Simulation summary

We ran r2SCAN+rVV10 on neutral Tl(Si) in Tl2MnSiSe4 (I-42m) (32-atom cell) (remark: not the ground state) and found that its net spin magnetization integrated over the cell is 19 Bohr magnetons and its maximum local spin moment is 4.373 Bohr magnetons.
When BaSrPdAg3Ga4 (I212121) is calculated with r²SCAN, the DOS near EF (about ±0.4 eV) is 0.506 states/eV per atom.
When Cs2NaInH6 (Fm-3m) is calculated with rMS-RPBEl, the calculated width of the largest electronic gap close to EF is 1.882 eV and the calculated energy of the lowest unoccupied state relative to the highest occupied state is 1.882 eV.
We ran PBEsol on Hf(V) in barium orthovanadate (R-3m) (1 in 4) and found that its ΔE_sub is 2.02 eV.
We ran MACE-MPA-0 (machine-learned potential) on ordered Mg0.5Zn0.5Hf2 (P4/mmm) and found that its incompressibility is 93 GPa.
We ran r²SCAN on a (11-20)-oriented YZrB4 surface (P6/mmm) (6.4 Å film) and found that its work function Φ is 3.47 eV.
We ran PBEsol on a (001)-oriented Ir2In5 surface (C2/c) (3.8 Å film) and found that its γ_surf is 1.08 J/m^2.
We ran HSE06 on the (010) surface of Pb3Sn2S2Te3 (Cm) (8.7 Å film) and found that its calculated minimum vertical band gap is 1.344 eV.
We ran HSE06 on TiGeO4 (I41/a) and found that its cell volume per atom is 9.4 Å³ per atom.
When the (11-20) surface of Ti3NbC2N2 (R3m) (7.6 Å film) is calculated with r²SCAN, the work function Φ is 3.39 eV.
We ran SCAN on MgScZr (P4/nmm) and found that its DOS near EF (about ±0.4 eV) is 0.919 states/eV per atom.
When a (100)-oriented Na2BaSiSe4 surface (I-42m) (11.1 Å film) is calculated with HSE12s, the electron affinity χ is 3.25 eV.
When a (10-10)-oriented ZrIrAs surface (P-62m) (5.7 Å film) is calculated with HSE06 (remark: doubtful: it includes the strain energy of another functional's geometry), the γ_surf is 1.92 J/m^2.
When neutral V(Au) (6-fold site) in La3Au8In3 (C2/m) (28-atom cell) is calculated with r2SCAN+SOC, the DOS near EF (about ±0.4 eV) is 0.525 states/eV per atom.
When the (110) surface of Ba3Ag2Zn4 (C2/m) (8.6 Å film) is calculated with r²SCAN, the work function Φ is 2.74 eV.
We ran LDA on a sheet of HfPt4S2Se8 (Cm) (2 layers) (remark: doubtful) and found that its IP is 5.50 eV.
When Ti(Co) in Co3Si (P63/mmc) (1 in 18) is calculated with HSE06, the DOS near EF (about ±0.4 eV) is 0.428 states/eV per atom.
When InSeF (C2/m) is calculated with PBEsol+D3(BJ), the calculated energy gap is 1.16 eV.
We ran r²SCAN on Cu2GaBSe3S (Pm) and found that its mass density is 5.313 g/cm3, its mean NN distance is 2.141 Å, its length of lattice vector a is 6.371 Å, its lattice constant b is 7.594 Å, its unit-cell edge length c is 6.457 Å and its angle β between the conventional lattice vectors a and c is 107.5 deg.
We ran r²SCAN on a (001)-oriented rhodium metal surface (9.4 Å film) and found that its work function Φ is 5.11 eV. In experiments on Rh (fcc, Fm-3m), the work function is 4.8 eV (photoelectric).
We ran PBEsol on P(Te) in bismuth oxytelluride (I4/mmm) (1 in 5) and found that its DOS near EF (about ±0.4 eV) is 0.190 states/eV per atom.
When Cs2InBr5 (I4mm) is calculated with HSE06, the ΔHf is -1.55 eV per atom.
When neutral V(Ta) in Ta4NiAl (P4/mcc) (24-atom cell) is calculated with r²SCAN (remark: doubtful: the average over energy may be far from the value at the Fermi level itself, and can even change the other way), the DOS near EF (about ±0.4 eV) is 0.752 states/eV per atom.
We ran BLYP on a (11-20)-oriented PdNiAuIn2 surface (P3m1) (8.7 Å film) (remark: doubtful) and found that its DOS near EF (about ±0.2 eV) is 0.531 states/eV per atom.
When Cd(Al) (site 3 of 3) in Sr2Au3AgAl4 (C222) (1 in 12) is calculated with vdW-DF3-opt2, the DOS near EF (about ±0.4 eV) is 0.479 states/eV per atom.
We ran PBEsol on a (10-10)-oriented PdRuF6 surface (R-3) (4.3 Å film) and found that its magnetic moment per atom is 0.25 Bohr magnetons per atom.
When Mg3Y3PtSi2 (P-62m) is calculated with OFR2, the DOS near EF (about ±0.4 eV) is 0.383 states/eV per atom.
We ran HSE06 on Te(Ga) in rhombohedral perovskite lanthanum gallate (1 in 6) (remark: doubtful: two programs disagree under PBEsol) and found that its ΔE_sub is 5.90 eV.
When neutral V(Ga) in LaGaSe2 (Pmn21) (32-atom cell, from the pure elements) is calculated with r²SCAN, the formation energy is 0.96 eV.
We ran r²SCAN on a (001)-oriented BaLa2SnO6 surface (P21/c) (17.4 Å film) and found that its IP is 3.96 eV.
We ran SevenNet-l3i5 (machine-learned potential) on Zr10AlSn5 (Amm2) (far pair) and found that its energy of the pair relative to the two isolated defects is 0.065 eV.
We ran MEAM (force field) on Mn2Fe5Co (P-6m2) and found that its lowest q = 0 optical phonon frequency ν_opt (minus sign if imaginary) is 40.09 cm-1.